With r2SCAN+rVV10, we obtain for the band of the symmetric Si-C stretch of CH3 bonded to Si (one mode per cell) at the reacting site after the step O-H* + SiMe3(NMe2) → O-SiMe3* + HNMe2 on hydroxylated wurtzite ZnO(0001) (5.6 bridging OH/nm²) (in-plane cell area of 1.1 nm²) (remark: such values missed their lab check in r2SCAN+rVV10; the slab has an unscreened polarization field; the product may have lower forms) a harmonic wavenumber of 609 cm-1 and a harmonic wavenumber with D in place of H of 539 cm-1. With r2SCAN ΔSCF, we obtain for a Mo atom (bonded to 9 Mo at 2.59 to 3.14 Å; in the electrode's outer plane) in a stack of a-Al2O3 between two Mo(110) contacts (6.2 extra O/nm²) (remark: atoms' shifts narrowly missed their lab check; one small model of the interface; the stack has a lower, rebuilt form) a core-level Mo 3d5/2 binding energy (from the Fermi level, calibrated to one measured line) of 227.83 eV and a core-level Mo 3d binding-energy shift (relative to the mean line inside the electrode) of -0.24 eV. Calculations on AlF2I* → AlFI* + F* on the Al-terminated Al3Ti(110) surface with harmonic transition-state theory on r2SCAN+rVV10//rev-vdW-DF2 (remark: the same calculation in rev-vdW-DF2 missed its lab check on barriers) yield a log10 of the forward rate constant in s⁻¹ (200 °C) of 5.4, a log10 of the forward rate constant in s⁻¹ (300 °C) of 6.7, a log10 of the forward rate constant in s⁻¹ (400 °C) of 7.7, a log10 of the backward rate constant in s⁻¹ (300 °C, per site at unit coverages) of 11.0 and a log10 of the reaction probability per collision from the gas (300 °C) of 0.0. Calculations on AlMe3 adsorbed on amorphous Al2O3 with 7.2 F per nm² (adsorbed without dissociation, 0.90/nm²) with r2SCAN+rVV10 (remark: partly dissociated, with a bond stretched by over 18%; one small patch, and a learned potential made the glass; the surface is metastable, as it has a lower form; at best metastable, as a reacted form is lower in r2SCAN+rVV10; a bond of the surface opens) yield a shortest bond from adsorbate C to surface Al of 2.01 Å, a shortest bond from adsorbate Al to surface F of 1.81 Å and a largest change in Al-C bond length on adsorption of 0.423 Å. With RPBE//r2SCAN+rVV10, we obtain for the reaction Zr(CH3CN)* + 4 F* → Zr vacancy + ZrF4(CH3CN)(g) at a top Zr atom (originally bonded to 6 F) on (100) face of β-ZrF4 (surface area of 1.54 nm² per cell) (remark: not checked against measurements) a desorption energy of the etch product of 0.74 eV. With CCSD(T)//ωB97X-D3(BJ), we obtain for the gas-phase dissociative electron attachment e⁻ + As(OMe) → As + OCH3⁻ (remark: not checked against measurements) a thermochemical threshold energy at 0 K of 1.11 eV. With harmonic transition-state theory on RPBE//rev-vdW-DF2, we obtain for the surface reaction RhF2(ads) + H(ads) → RhF(ads) + HF(ads) on Al/Rh-terminated RhAl(110) (remark: only an estimate, as no saddle converged; further bonds break past the saddle) a log10 of the forward rate constant in s⁻¹ (200 °C, per site at unit coverages) of -0.4, a log10 of the forward rate constant in s⁻¹ (300 °C, per site at unit coverages) of 2.2, a log10 of the forward rate constant in s⁻¹ (400 °C, per site at unit coverages) of 4.0 and a log10 of the backward rate constant in s⁻¹ (300 °C, per site at unit coverages) of 7.7. With r2SCAN ΔSCF, we obtain for a substitutional Si dopant paired with a substitutional N dopant in diamond-cubic Ge (space group Fd-3m) (at the measured lattice, charge -1, atom: Ge with 1 N at 1.97 Å and 3 Ge at 2.45 to 2.54 Å, 2.0 Å from the defect) (remark: such values missed their lab check; one k-point can split like atoms by about 0.3 eV) a core-level Ge 2p binding-energy shift (relative to the perfect crystal) of 0.34 eV, an initial-state part of the Ge 2p shift (relative to the perfect crystal) of 0.24 eV and a final-state (screening) part of the Ge 2p shift (relative to the perfect crystal) of 0.10 eV. Calculations on the reaction Ru(acac)2(CO)2 → Ru(acac)2(CO)* + CO (Ru(acac)2(CO)2 = bis(acetylacetonato)dicarbonylruthenium) on model native oxide of Cu: Cu2O(100), bridging OH coverage 5.6 per nm² (A = 1.43 nm² per cell) with rev-vdW-DF2//r2SCAN+rVV10 (remark: not checked against measurements) yield a reaction energy (from the separated reactants to the adsorbed products) of 0.38 eV, a reaction energy (from the separated reactants to the separated products) of 0.46 eV and a desorption energy of the gaseous product of 0.08 eV. With DD-r2SCAN, we obtain for In on Si's site next to interstitial Si in diamond cubic Si (space group Fd-3m) (in its lowest form at each charge) a relaxation volume (charge +1, Fermi level at the valence band top) of 20.7 Å³, a relaxation volume (charge +1, Fermi level at the conduction band bottom) of 18.0 Å³, a slope of the formation energy with tensile biaxial strain in the (001) plane (charge +1, Fermi level at the valence band top) of -162 meV/%, a slope of the formation energy with tensile strain under uniaxial stress along [110] (charge +1, Fermi level at the valence band top, minimum over orientations) of -111 meV/% and a slope of the formation energy with tensile strain under uniaxial stress along [110] (charge +1, Fermi level at the valence band top, maximum over orientations) of -41 meV/%. With r2SCAN-D4//ωB97X-D3(BJ), we obtain for the gas-phase dissociative ionization e⁻ + IrCp(CO)(PH3) → Ir(CO)(PH3) + Cp⁺ + 2 e⁻ (remark: not checked against measurements) a thermochemical threshold energy at 0 K of 12.02 eV. Calculations on the reaction RuO(tmm)* → RuO* + tmm* on Ru(10-15) (tmm: trimethylenemethane) with RPBE//rev-vdW-DF2 (remark: this method puts whole depositions too far uphill) yield a reaction energy (each species adsorbed separately) of -0.11 eV. Calculations on vacancy-mediated N diffusion on the O sublattice in quartz-type GeO2 (path: the lowest for long-range travel, charge -1) with r²SCAN (remark: not checked against measurements) yield a migration barrier of 3.34 eV. Calculations on the surface reaction AlH(CH3)2Br(a) → AlH(CH3)Br(a) + CH3(a) over Al-terminated TiAl(110) (γ phase) with harmonic transition-state theory on optB88-vdW//rev-vdW-DF2 (remark: the same calculation in rev-vdW-DF2 missed its lab check on barriers; a bond is so stretched that an adsorbate may be little more than its pieces; further bonds break past the saddle) yield a log10 of the forward rate constant in s⁻¹ (200 °C) of 9.9, a log10 of the forward rate constant in s⁻¹ (300 °C) of 10.4 and a log10 of the forward rate constant in s⁻¹ (400 °C) of 10.8. Calculations on a free-standing (001) film of 6 cation layers cut from polar orthorhombic (Pca21) HfO2 (polar axis c, at +3% biaxial strain, with 1 × (OH⁻ added on the positive face and H⁺ added on the negative face) per 28 Å² cell) with one-shot HSE06 on r2SCAN+rVV10 orbitals and geometries (remark: this method missed its lab check; sensitive to the arrangement of H; the k-mesh can miss a band edge) yield an ionisation energy (from the bulk band edge, polarization's positive face) of 7.65 eV and an ionisation energy (from the bulk band edge, polarization's negative face) of 7.12 eV. With HISS, we obtain for interstitial H near the interface of Al2O3 on Al0.25Ga0.75N(0001) (2.4 Å into the amorphous Al2O3 from interface 1, the Ga face, (0001), of Al0.25Ga0.75N against Al2O3, bonded to 1 O at charge +1, bonded to 3 Al at charge -1, Fermi level at the VBM of Al0.25Ga0.75N, against H2 molecules) (remark: one site in one model; not checked against measurements) a formation energy (charge 0) of 2.45 eV and a formation energy (charge -1) of 4.12 eV.